Computed values

r2SCAN+rVV10 run on DyPo (Fm-3m) finished: G = 16.1 GPa, E = 44.6 GPa, Poisson ratio = 0.38, crystal density = 10 g/cm^3, bulk modulus −V(∂P/∂V) = 62.9 GPa, elastic anisotropy (universal index) = 66
r2SCAN+rVV10 run on BiSbTe3 (R3m) finished: G = 19.1 GPa, E = 47.4 GPa, Poisson ratio = 0.24, crystal density = 6.98 g/cm^3, bulk modulus −V(∂P/∂V) = 27.7 GPa, elastic anisotropy (universal index) = 1.7
r2SCAN+rVV10 run on ordered SnSe0.5S1.5 (Cm) finished: G = 21.7 GPa, E = 53.8 GPa, Poisson ratio = 0.24, crystal density = 4.77 g/cm^3, bulk modulus −V(∂P/∂V) = 24.5 GPa, elastic anisotropy (universal index) = 5.0
r2SCAN meta-GGA run on YTi6Ge4 (R-3m) finished: G = 66.0 GPa, E = 166 GPa, Poisson ratio = 0.26, crystal density = 5.76 g/cm^3, bulk modulus −V(∂P/∂V) = 114 GPa, elastic anisotropy (universal index) = 0.58
r2SCAN+rVV10 run on TiTa2S6 (C2/m) finished: G = 26.2 GPa, E = 66.1 GPa, Poisson ratio = 0.26, crystal density = 5.59 g/cm^3, bulk modulus −V(∂P/∂V) = 36.1 GPa, elastic anisotropy (universal index) = 9.4
r2SCAN meta-GGA run on La5Y3S8 (R-3m) finished: G = 43.2 GPa, E = 111 GPa, Poisson ratio = 0.29, crystal density = 5.30 g/cm^3, bulk modulus −V(∂P/∂V) = 88.8 GPa, elastic anisotropy (universal index) = 2.5
r2SCAN meta-GGA run on Sr3ScZn4 (P4/mmm) finished: G = 23.2 GPa, E = 57.4 GPa, Poisson ratio = 0.24, crystal density = 4.56 g/cm^3, bulk modulus −V(∂P/∂V) = 36.5 GPa, elastic anisotropy (universal index) = 0.35
r2SCAN meta-GGA run on Pd5Au (C2/m) finished: G = 48.6 GPa, E = 134 GPa, Poisson ratio = 0.37, crystal density = 13.1 g/cm^3, bulk modulus −V(∂P/∂V) = 178 GPa, elastic anisotropy (universal index) = 1.0
r2SCAN meta-GGA run on SrPdIn4 (Cmcm) finished: G = 28.2 GPa, E = 72.4 GPa, Poisson ratio = 0.29, crystal density = 7.33 g/cm^3, bulk modulus −V(∂P/∂V) = 56.0 GPa, elastic anisotropy (universal index) = 0.51
r2SCAN meta-GGA run on β-V4As3 finished: G = 80.5 GPa, E = 193 GPa, Poisson ratio = 0.20, crystal density = 6.54 g/cm^3, bulk modulus −V(∂P/∂V) = 103 GPa, elastic anisotropy (universal index) = 0.51
r2SCAN+rVV10 run on Sr8AuBi5 (I-4) finished: G = 18.1 GPa, E = 45.7 GPa, Poisson ratio = 0.26, crystal density = 6.35 g/cm^3, bulk modulus −V(∂P/∂V) = 31.9 GPa, elastic anisotropy (universal index) = 0.49
r2SCAN+rVV10 run on C8H9Cl2NO4 (P-1) finished: G = 7.9 GPa, E = 20.1 GPa, Poisson ratio = 0.27, crystal density = 1.73 g/cm^3, bulk modulus −V(∂P/∂V) = 12.6 GPa, elastic anisotropy (universal index) = 2.9
r2SCAN meta-GGA run on HfPt6Sn (P4/mmm) finished: G = 82.1 GPa, E = 220 GPa, Poisson ratio = 0.34, crystal density = 18.8 g/cm^3, bulk modulus −V(∂P/∂V) = 230 GPa, elastic anisotropy (universal index) = 0.25
r2SCAN meta-GGA run on LiCu2Ge (Fm-3m) finished: G = 44.9 GPa, E = 118 GPa, Poisson ratio = 0.31, crystal density = 6.91 g/cm^3, bulk modulus −V(∂P/∂V) = 103 GPa, elastic anisotropy (universal index) = 4.7
r2SCAN meta-GGA run on Ta3W2Pd (P4/mmm) finished: G = 63.0 GPa, E = 174 GPa, Poisson ratio = 0.38, crystal density = 16.8 g/cm^3, bulk modulus −V(∂P/∂V) = 237 GPa, elastic anisotropy (universal index) = 0.35
r2SCAN meta-GGA run on Mg2AuGa (P4/mmm) finished: G = 23.0 GPa, E = 62.2 GPa, Poisson ratio = 0.35, crystal density = 7.29 g/cm^3, bulk modulus −V(∂P/∂V) = 70.1 GPa, elastic anisotropy (universal index) = 5.5